1. Ba2NiCu (R3m): optPBE-vdW formation energy -0.11 eV/atom